First-principles data

Task: estimate the r2SCAN result for Si4Sn3Ge (P-43m).
Answer: calculated bandgap energy 0.2 eV

Task: estimate the r2SCAN result for neutral C(i) in Si4GeC3 (P-43m) (32-atom supercell, referenced to the pure elements) (remark: doubtful: it includes the strain energy of another functional's geometry).
Answer: defect formation enthalpy ΔHf 1.9 eV

Task: estimate the HSEsol result for Ga4TeSe3 (P3m1).
Answer: calculated widest band gap in the vicinity of the Fermi level 1.114 eV and calculated HOMO-LUMO gap 1.114 eV

Task: estimate the MACE-MPA-0 (machine-learned potential) result for CaHfS3 (Pnma).
Answer: enthalpy of formation -1.8 eV/atom

Q: What does PBE give for neutral P(i) in zincblende InP (F-43m) (supercell of 32 atoms)?
A: The calculated widest band gap in the vicinity of the Fermi level is 0.416 eV and the calculated HOMO-LUMO gap is 0.000 eV.
Experiment gives undoped InP (F-43m) a band gap of 1.35 eV (300 K).

Task: estimate the PET-OMat-S (machine-learned potential) result for Sn2GeSi (R3m) (remark: without LO-TO splitting).
Answer: ω_max(Γ) 311 cm-1

Q: What does LDA give for SbI3Cl2F6 (P-1)?
A: The electron effective mass m* is 1.77 mₑ.

Q: What does r2SCAN give for N substituting for C (next to 2 Mo, 1 Nb and 3 Zr) in Zr2NbMoC4 (P-1) (1 in 16) (remark: doubtful: it includes the strain energy of another functional's geometry)?
A: The energy of substitution is -1.6 eV.

Task: estimate the HSE03 result for a sheet of Al2SeS (remark: doubtful).
Answer: ionization energy 6.5 eV

Task: estimate the PBEsol result for Ga(Si) in WSiC2 (P63mc) (1 of 8 replaced).
Answer: unit-cell parameter a 3.116 Å, lattice parameter c 11.15 Å, ⟨d⟩ from the doped site to its 4 NNs 2.040 Å and ΔV_atom/V_atom 1.330 %

Q: What does SevenNet-l3i5+D3(BJ) (machine-learned potential) give for neutral V(Al) in Cu2AlGaO4 (P-3m1) (32-atom supercell, referenced to the pure elements)?
A: The defect formation enthalpy ΔHf is 9.6 eV.

Q: What does PBE give for a neutral H interstitial in CoTe2 (Pnnm) (24-atom cell)?
A: The DOS within ~0.4 eV of EF is 0.722 states/eV per atom.

Q: What does MACE-MPA-0 (machine-learned potential) give for the (110) surface of YAuPb (F-43m) (14.3 Å film)?
A: The surface energy per unit area is 0.9 J/m².

Task: estimate the PBEsol result for In(Mg) (site 1 of 2) in MgS (P63mc) (1 of 16 replaced) (remark: doubtful: the moment doesn't fit the electron count, so bands are partly filled on this k-mesh).
Answer: net μ_spin per cell 0.556 Bohr magnetons and maximum local spin moment 0.109 Bohr magnetons

Task: estimate the PBEsol result for Cd(Au) in PdAu (R-3m) (+0.8% biaxial strain in the (0001) plane (cubic {111}), 1 in 16 substituted).
Answer: DOS within ~0.4 eV of EF 0.611 states/eV per atom

Task: estimate the RPBE+D3(BJ) result for a sheet of ZnCl2 (R-3m) (2 layers).
Answer: calculated direct gap Eg,dir 4.540 eV